r2SCAN+U+rVV10 predicts that PdNi₅Br₁₂ (C2/m, #12) has a local magnetic moment on Pd of -1.13 Bohr magnetons.

r2SCAN predicts that Sr5In2Sn (I4/mcm) has a local magnetic moment on In of 0.05 Bohr magnetons.